Calculated properties

A tungsten substitutional on aluminum in scandium aluminum nitride (ScAl7N8) in Cm (ordered compound, not a random alloy, Wyckoff site 2a, 4 × N at d_avg = 1.91 Å) was studied in DFT (r2SCAN) (remark: the spin is unsure), where its μ_W in the PAW sphere at defect charge state q = +1 equals 1.56 μ_B, its μ_W in the PAW sphere at defect charge state q = -1 equals 1.37 μ_B and its μ_W in the PAW sphere at defect charge state q = -2 equals 1.63 μ_B.
Within DFT (r2SCAN), interstitial tungsten in sinoite (Si2ON2) (remark: the spin is unsure; a lower state may be missing) is found to have a μ_W in the PAW sphere at defect charge state q = +2 of 1.66 μ_B, a μ_W in the PAW sphere at defect charge state q = +1 of 2.47 μ_B, a μ_W in the PAW sphere at defect charge state q = 0 of 1.61 μ_B, a μ_W in the PAW sphere at defect charge state q = -1 of 0.89 μ_B and a μ_W in the PAW sphere at defect charge state q = -3 of 0.78 μ_B.
Interstitial tungsten in tetragonal perovskite BaTiO3 was studied in DFT (r2SCAN) (remark: the perfect host is probably unstable at 0 K; the spin is unsure; a lower state may be missing; the guest may have taken a host atom's site; this charge state isn't settled), where its μ_W in the PAW sphere at defect charge state q = +4 equals 0.50 μ_B and its μ_W in the PAW sphere at defect charge state q = +3 equals -0.04 μ_B.
A tungsten substitutional on zirconium in hafnium zirconium oxide (HfZrO4) in P-1 (ordered alloy) was studied in DFT (r2SCAN) (remark: the spin is unsure), where its μ_W in the PAW sphere at defect charge state q = -1 equals 0.97 μ_B.
Interstitial tungsten in monoclinic HfO2 in P21/c was studied in DFT (r2SCAN) (remark: the spin is unsure; a lower state may be missing), where its μ_W in the PAW sphere at defect charge state q = +5 equals 0.66 μ_B, its μ_W in the PAW sphere at defect charge state q = +3 equals 0.66 μ_B and its μ_W in the PAW sphere at defect charge state q = +1 equals 0.76 μ_B.